At the PBEsol level, a neutral Rh-on-Te antisite (Rh_{Te}) (site 1 of 2) in monoclinic La4RhPtTe2 (P2/m) (32 atoms/cell) shows a D(E) averaged from about 0.4 eV below to about 0.4 eV above EF of 0.605 states/eV per atom.
According to LDA, trigonal Ni7Ag2 (P-31m) has a D(E) averaged from about 0.4 eV below to about 0.4 eV above EF of 1.517 states/eV per atom, a spin polarization around the Fermi energy of -59.12 % and a highest spin magnetic moment among all atomic sites of 0.577 μB.
At the r2SCAN level, a neutral vacant Ti site (Va_{Ti}) (site 3 of 3) in trigonal Ti3S5Te (P3m1) (36 atoms/cell) shows a D(E) averaged from about 0.4 eV below to about 0.4 eV above EF of 0.268 states/eV per atom.
At the r²SCAN+rVV10 level, Co-site Fe (Fe_{Co}) in tetragonal LaCoIn5 (P4/mmm) (on 1 of 4 sublattice sites) (remark: doubtful) shows a D(E) averaged from about 0.4 eV below to about 0.4 eV above EF of 0.485 states/eV per atom, a spin polarization around the Fermi energy of 0.30 %, a total spin magnetic moment of the cell of 1.472 μB and a highest spin magnetic moment among all atomic sites of 2.651 μB.
According to r²SCAN+D4, S-site P (P_{S}) (site 3 of 3) in monoclinic Ag2GaS3 (Cc) (on 1 of 24 sublattice sites) has a D(E) averaged from about 0.4 eV below to about 0.4 eV above EF of 0.517 states/eV per atom.
According to r2SCAN, tetragonal Mg2ZrFeRh4 (P4/mmm) has a D(E) averaged from about 0.4 eV below to about 0.4 eV above EF of 0.259 states/eV per atom, a spin polarization around the Fermi energy of 3.21 % and a highest spin magnetic moment among all atomic sites of 3.427 μB.
At the r²SCAN+SOC level, Pt-site Au (Au_{Pt}) (10-fold site) in orthorhombic Pt3Si (dopant: Au, 8.33%) shows a D(E) averaged from about 0.4 eV below to about 0.4 eV above EF of 0.316 states/eV per atom.
At the PBEsol level, Ru-site Ag (Ag_{Ru}) in cubic TaMn4Ru (F-43m) (on 1 of 4 sublattice sites) (remark: doubtful: the average over energy may be far from the value at the Fermi level itself, and can even change the other way) shows a D(E) averaged from about 0.4 eV below to about 0.4 eV above EF of 1.278 states/eV per atom.
According to r2SCAN, Y9Sn3PTe5 (C2) (far pair) has a D(E) averaged from about 0.4 eV below to about 0.4 eV above EF of 0.262 states/eV per atom.
According to PBEsol, Hf substituting for V in VCoAs (Pnma) (1 in 8) has a D(E) averaged from about 0.4 eV below to about 0.4 eV above EF of 0.862 states/eV per atom, a spin polarization around the Fermi energy of 18.65 %, a total spin magnetic moment of the cell of 5.394 μB and a highest spin magnetic moment among all atomic sites of 0.704 μB.
At the PBEsol level, Co-site Ti (Ti_{Co}) in L21 MnCo2Sn (on 1 of 16 sublattice sites) shows a D(E) averaged from about 0.4 eV below to about 0.4 eV above EF of 0.517 states/eV per atom, a spin polarization around the Fermi energy of 12.45 %, a total spin magnetic moment of the cell of 39.46 μB and a highest spin magnetic moment among all atomic sites of 3.228 μB.
According to r2SCAN, Mn-site Cu (Cu_{Mn}) in orthorhombic MnAl6 (on 1 of 4 sublattice sites) has a D(E) averaged from about 0.4 eV below to about 0.4 eV above EF of 0.326 states/eV per atom.
According to HSE06, Sn-site Pb (Pb_{Sn}) (site 2 of 3) in orthorhombic Ca2AgZn3Sn4 (C222) (on 1 of 12 sublattice sites) has a D(E) averaged from about 0.4 eV below to about 0.4 eV above EF of 0.206 states/eV per atom.
At the SOGGA level, a neutral Al-on-Rh antisite (14-fold site) in YRh4Ga2Al (R-3m) (32-atom cell) shows a D(E) averaged from about 0.4 eV below to about 0.4 eV above EF of 0.423 states/eV per atom.
According to r²SCAN+rVV10, Ni-site Cu (Cu_{Ni}) (5-fold site) in tetragonal YNi3Si3 (I4/mmm) (on 1 of 12 sublattice sites) has a D(E) averaged from about 0.4 eV below to about 0.4 eV above EF of 0.348 states/eV per atom.
According to PBEsol, a neutral vacant Pd site (Va_{Pd}) in tetragonal Ca2Pt3PdAl4 (P-4m2) (40 atoms/cell) has a D(E) averaged from about 0.4 eV below to about 0.4 eV above EF of 0.465 states/eV per atom.